DFT results

Compound  System  Theory  Remark  Energy change on moving the solute from a substitutional site in bulk Au to the segregation site [eV]
F-doped Au Σ5 (310)[001] symmetric tilt grain boundary (fcc)  substituting for Au 0.4 Å from the boundary plane, one solute atom per 0.54 nm²  DFT (r2SCAN)  this method missed its lab check; the solute relaxes over 1 Å off that site  -0.19